DFT results

We ran HSE06 on ZrHfGe2O8 (Pm) and found that its calculated energy band gap is 5.64 eV.

We ran r2SCAN on Cd5Au (P21/m) and found that its calculated energy band gap is 0.00 eV.

We ran LDA on GaIn2AlP3Sb (Pm) ((001)-plane biaxial strain: +1.6%) and found that its calculated energy band gap is 0.22 eV.

We ran HSE06 on scheelite-type MoBaO4 (I41/a) ((001)-plane biaxial strain: +1.5%) and found that its calculated energy band gap is 5.68 eV. When unstrained MoBaO4 (scheelite, I41/a) is measured, the optical gap is 4.3 eV (powder, solid-state synthesis at 900 C, crystallite size 154 nm, UV-Vis absorption).

When AlPt3Fe2 (Cmmm) (in the ferromagnetic phase) is calculated with MS0, the calculated energy band gap is 0.00 eV.

When PbLa (I41/amd) is calculated with r2SCAN, the calculated energy band gap is 0.00 eV.

We ran r²SCAN+rVV10 on BeHg2Zn2Se5 (R3m) and found that its calculated energy band gap is 0.36 eV.

We ran PBEsol+DMFT on Ni5Co (P4/mmm) ((001)-plane biaxial strain: +1%) and found that its calculated energy band gap is 0.00 eV.

When Sn2Zn3Se3Te2 (R-3m) is calculated with HSE06, the calculated energy band gap is 0.00 eV.

We ran PBEsol0 on Ga4InP3Sb2 (Imm2) (+0.8% uniaxial strain parallel to [001]) and found that its calculated energy band gap is 1.30 eV.

When SnAuSb (P213) ((001)-plane biaxial strain: +2%) is calculated with PBEsol, the calculated energy band gap is 0.00 eV.

We ran HSE06 on Ni8Fe3Mn (Fmmm) (applied [001]–[010] shear of +4.5%) and found that its calculated energy band gap is 0.00 eV.

We ran HSEsol on Pb5Te2I6 (C2/m) and found that its calculated energy band gap is 1.37 eV.

When W3Si5C8 (P3m1) is calculated with HSE06, the calculated energy band gap is 0.00 eV.

We ran HSE06 on Ni5Al3 (Cmmm) and found that its calculated energy band gap is 0.00 eV.

When Au3Co2Ti3 (P-62m) (under an applied pressure of 8 GPa) is calculated with HSE06, the calculated energy band gap is 0.00 eV.

We ran WC on CuPdSc2 (Fm-3m) and found that its calculated energy band gap is 0.00 eV.

When C15H10O2 (P-1) (under an applied pressure of 4.5 GPa) is calculated with GW (G₀W₀@PBEsol), the calculated energy band gap is 2.82 eV.

We ran evGW0@PBEsol on Ge2H12B2N2 (P21/c) (under an applied pressure of 1 GPa) and found that its calculated energy band gap is 5.88 eV.

We ran MVS on SrAt2 (P-3m1) and found that its calculated energy band gap is 4.34 eV.

We ran DD-r²SCANH on Li3Na2RbP2 (R-3m) and found that its calculated energy band gap is 2.04 eV.

We ran HSE06 on Zr4CoN5 (I4/m) (in the ferromagnetic phase) and found that its calculated energy band gap is 0.00 eV.

We ran LDA on PbSiC2 (Pmm2) (at the lattice parameters of SnSiC2) and found that its calculated energy band gap is 0.00 eV.

We ran TASK on C9H8BrNS (P-1) (at 0.5 GPa) (remark: doubtful: the cells may differ in a second way, such as a distortion that only some of them made, so their differences needn't come from the stated change) and found that its calculated energy band gap is 2.39 eV.

When Ga2CoS4 (I-4) (ferromagnetic alignment) is calculated with PBE0, the calculated energy band gap is 3.31 eV.

When brookite (TiO2) is calculated with B3PW91, the calculated energy band gap is 4.06 eV. When TiO2 (Pbca) is measured, the band gap is 3.2 eV (brookite).

When InSbSe2 (C2/m) is calculated with sX-LDA, the calculated energy band gap is 0.48 eV.

When C10H12N2Te4 (P-1) is calculated with HSE06+D3(BJ), the calculated energy band gap is 2.40 eV.

We ran WC on In4AlP3As2 (I-4m2) and found that its calculated energy band gap is 0.45 eV.

When Pd4MnTi3 (P4/mmm) (under biaxial strain of -2.4% in the (001) plane, other dimensions fixed) is calculated with SG4, the calculated energy band gap is 0.00 eV.

We ran PBEsol on CuAg (P21/m) and found that its calculated energy band gap is 0.00 eV.

When VInO4 (I41/a) is calculated with rMS-RPBEl, the calculated energy band gap is 1.97 eV.